Simulation summary

Crystal, Symmetry, Method, Remark, Result
tetragonal germanium phosphide, -, r²SCAN, -, root mean square Fermi speed 1.52 ×10⁶ m/s; coupling weighted logarithmic mean phonon energy 22 meV; coupling weighted root mean square phonon energy 26 meV; lambda times mean square phonon energy 230 meV²; phonon energy below which half of lambda lies 25 meV; highest phonon energy 43 meV
InAlP₂, No. 115, r²SCAN, signs depend on the cell's orientation, electrons' part of the Pockels coefficient (r51) 1.82 pm/V; electrons' part of the Pockels coefficient (r13) 1.85 pm/V
CaAuAl, No. 62, r²SCAN, -, highest phonon frequency 279 cm-1; mean phonon frequency 158 cm-1; Debye temperature of the mean phonon frequency 303 K; widest phonon gap 34 cm-1; zero point energy 29.4 meV/atom; isochoric specific heat at 298 K 0.268 J/(g K)
Zr₂TiNi₄Sb₄, No. 121, HSE06+SOC, -, undoped Seebeck coefficient (600 K) -7 μV/K; undoped Seebeck coefficient (900 K) -44 μV/K